Calculated properties

## GeSiCSn [R3m], N_C, 1 out of 7
r²SCAN results
energy of substitution: -0.4 eV

## HfZrSe3Te [P3m1], Sb substituting for Te, 1 in 4
PET-MAD-S 1.6 (machine-learned potential) results
remark: doubtful: it includes the strain energy of another functional's geometry
energy of substitution: 1.6 eV

## FeIn2S4 [I41/amd], Cr substituting for Fe, 1 in 4
PBE results
energy of substitution: 0.1 eV

## NbWSe4 [P-6m2], In_W, 1 out of 4
PET-OMat-S (machine-learned potential) results
remark: doubtful: it includes the strain energy of another functional's geometry
energy of substitution: 3.0 eV

## 1T-HfSe2 [P-3m1], Zr substituting for Hf, 1 in 9
LDA results
remark: doubtful: it includes the strain energy of another functional's geometry
energy of substitution: -0.1 eV

## Ga2Al3 [C2/m], Zn_Ga, 1 out of 16
PET-MAD-S 1.6 (machine-learned potential) results
energy of substitution: -0.1 eV

## Al2Cu [P-3m1], Au_Cu, biaxially strained by +2% in the (0001) plane ({111} in cubic notation), substituted fraction 1/9
PBE+rVV10L results
remark: doubtful: it includes the strain energy of another functional's geometry
energy of substitution: -0.5 eV

## Cd2SSe [P3m1], Te_Se (site 1 of 3), 1 out of 9
LDA results
remark: doubtful: it includes the strain energy of another functional's geometry
energy of substitution: 0.5 eV